Simulation summary

r2SCAN shifted to the HSE06 gap run on RbAsSeO6 (P312) finished: refractive index for 589 nm light polarised normal to the c axis = 1.80, real part of the refractive index for E ∥ c at 589 nm = 1.71
r2SCAN+rVV10 run on NaY2PaS6 (R3, No. 146) finished: E_hull = 50 meV per atom, E_coh = 5.56 eV/atom, ρ = 4.09 g/cm³, formation energy per atom including spin-orbit coupling = -2.049 eV/atom